Simulation summary

We ran r²SCAN on a Si-on-Bi substitution in yttrium platinum bismuthide [F-43m, #216] (sublattice concentration 1/8) and found that its substitution energy is 0.50 eV.